DFT (r2SCAN) gives HgNiZr [No. 63] a bulk modulus of 111 GPa.
DFT (r2SCAN) gives N at an interstitial site in Ni5LaGe3 [No. 63] a binding energy of one added N atom of -0.59 eV, a volume that one added N atom takes up of 7.9 Å³ and a change of the cell's net moment with one N atom added of 0.00 μB.
In experiments on In2Li2SiSe6 (Cc), the density is 4.489 g/cm³ (monoclinic, from X-ray cell). r²SCAN+rVV10 predicts that In2Li2SiSe6 [No. 9] has a density of 4.47 g/cm³, an energy above competing phases of -10 meV/atom and a cohesive energy of 3.57 eV/atom.
DFT (r2SCAN) predicts that MnZn12Cd3Se16 [No. 217] has a strongest infrared line of 195 cm⁻¹, a strength of the strongest infrared line of 3365 km/mol per formula unit, a strength per volume of all the infrared lines of 7.18 km/mol per Å³, a share of the strongest infrared line in the strength of all of 61 % and a highest vibration at Γ, without the longitudinal shift of 232 cm⁻¹.
r²SCAN+rVV10 gives RbSbSe2 [No. 15] a magnetic moment of 0.0 μB per atom.
r²SCAN+rVV10 predicts that InAsS3(010) surface [No. 36] has a semilocal electron affinity of 4.89 eV and a semilocal ionisation energy of 6.04 eV.
DFT (r2SCAN) predicts that the neutral O vacancy in CdLi4O3 [No. 166] has a change of the net moment by a vacancy of 0.00 μB.
DFT (r2SCAN) predicts that BeHg3Se4 [No. 121] has a density of 7.48 g/cm³, an energy above competing phases of 29 meV/atom and a cohesive energy of 2.31 eV/atom.
DFT (r2SCAN) gives GaMg2AgS4 [No. 121] a depth of the self-trapped hole's level of 0.50 eV and a hole self-trapping energy of 0.17 eV.
RPBE gives Al2CoHf6(0001) surface [No. 189] (slab: large) an adsorption energy of CO by RPBE of -2.662 eV.
the study of a defect (r²SCAN, along one configuration coordinate) predicts that Rh on Ti's site in Zn2Ti3O8 [P4332] has a width of the defect's emission band at half its height, at 300 K of 0.56 eV and a defect's Huang-Rhys factor of 10.8.
DFT (r2SCAN) gives NbTiN2 [No. 123] a bulk modulus of 311 GPa.
r²SCAN+rVV10 gives Ni12Y2As7 [No. 174] a volume of 13 Å³ per atom.
RPBE predicts that the (001) surface of InBi [P4/nmm] has an adsorption energy of CO by RPBE of -0.01 eV, an adsorption energy of COOH by RPBE of 0.66 eV and an adsorption energy of CO less that of COOH by RPBE of -0.67 eV.
r²SCAN+rVV10 gives MgCu2GeTe4 [No. 121] a binding energy of a hydrogen-like donor of 21.3 meV, an orbital radius of a hydrogen-like donor of 24.3 Å and a static permittivity that screens a point charge of 13.9.
hybrid DFT (HSE06) gives Zn2Li3SbO6 [No. 12] a formation energy of -1.8 eV per atom.
r²SCAN, against HSE06's band edges gives Co on Si's site in tetragonal SiS2 [I-42d] a defect's donor level, below the conduction-band bottom of 3.54 eV, a defect's acceptor level, above the valence-band top of 1.46 eV and a defect's deepest level, from the nearer band edge of 1.64 eV.
DFT (r2SCAN) gives Ga5Au3Ca2(101) surface [No. 72] a work function of 4.0 eV.
DFT (r2SCAN) gives CrVB4(20-23) surface [No. 191] a surface energy of 2.6 J/m².
DFT (r2SCAN) predicts that NaAu6Ga4 [P-6m2] has a density of 12.15 g/cm³, an energy above competing phases of 45 meV/atom, a cohesive energy of 3.22 eV/atom and a states at Fermi level of 0.26 per eV per atom.
the study of adsorption in HSE06 (starting from r²SCAN's structures) predicts that Sn5Ba3(111) surface [No. 63] has an adsorption energy of H by HSE06 of -0.085 eV, an adsorption energy of CO by HSE06 of -0.32 eV and an adsorption energy of H less that of CO by HSE06 of 0.24 eV.
RPBE gives CuGePSe [No. 160] (remark: −0.57 eV on another face) an adsorption energy of OH by RPBE of 0.59 eV.
DFT (r2SCAN) predicts that HfZrRu2H6 [Amm2] has a shear modulus of 72 GPa and a Young's modulus of 188 GPa.
DFT (r2SCAN) predicts that Sn8MnGe15O48 [No. 1] (remark: the magnetic order is undecided) has a magnetic moment of 0.0 μB per atom.
DFT (r2SCAN) gives DyCsSiS4 [No. 19] (remark: 4f moments left out) a magnetic moment of 0.0 μB per atom.
the study of a defect (r²SCAN, against HSE06's band edges) predicts that substitutional Nb on the Cu site in ZnCu2SiSe2S2 [No. 5] has a defect's formation energy in mid-gap, under the growth that favours it of 4.09 eV.
DFT (r2SCAN) gives an isolated Sb solute atom in CoFe [No. 227] a heat of solution of Sb of 0.88 eV, a heat of solution of Sb at saturation of 1.03 eV and a change of volume by one atom of Sb of 8.9 Å³.
r²SCAN+rVV10 gives the neutral Se vacancy in Cs2SiSe4 [No. 12] a change of the net moment by a vacancy of 0.00 μB.
DFT (r2SCAN) gives AlFe2Dy(0001) surface [No. 164] a surface energy of 1.7 J/m².
DFT (r2SCAN) gives BaNi2Al5 [Immm] a density of 4.43 g/cm³, an energy above competing phases of 30 meV/atom, a cohesive energy of 4.14 eV/atom and a states at Fermi level of 0.31 per eV per atom.
Measurements on ScRu (Pm-3m) find a density of 7.4 g/cm³ (B2). DFT (r2SCAN) gives B2 ScRu [Pm-3m] a density of 7.45 g/cm³, an energy above competing phases of -34 meV/atom, a cohesive energy of 5.72 eV/atom and a states at Fermi level of 0.76 per eV per atom.
r²SCAN+rVV10 predicts that CuNaS2 [No. 14] has a bulk modulus of 42 GPa.